CuAl3As2Te2 in P-4m2 by HSE06 hybrid DFT -> calculated direct band gap 1.617 eV
InAl₃S₄ in No. 186 by B1WC -> calculated direct band gap 3.115 eV, median energy of optical excitations 6.692 eV
AuAl2S3I in Cm by HSE06 hybrid DFT -> calculated direct band gap 2.401 eV, harmonic mean of the directional hole effective masses 1.332 mₑ
Y₂SSe₂ in No. 12 by r2SCAN meta-GGA -> calculated direct band gap 2.227 eV
LaCoO₃ in No. 167, biaxially strained by +1% in the (0001) plane, cell otherwise fixed by r2SCAN meta-GGA -> calculated direct band gap 0.593 eV; vs observed: unstrained LaCoO3 (R-3c): band gap 0.3 eV
C₁₁H₈BrN₃O in No. 2, under 2 GPa by rVV10 -> calculated direct band gap 2.010 eV
Zn₃STe₂ in No. 156, uniaxially strained by -0.5% along [11̄00] by DFT-LDA (remark: doubtful: the gap is so narrow that the bands may be crossed or inverted) -> calculated direct band gap 0.107 eV
tetragonal Cu₂CdGeSe₄, uniaxial [110] strain of +2.4%, laterally clamped by r2SCAN meta-GGA (remark: doubtful: the gap is so narrow that the bands may be crossed or inverted) -> calculated direct band gap 0.043 eV; vs observed: unstrained Cu2CdGeSe4 (α, stannite type, I-42m): band gap 1.29 eV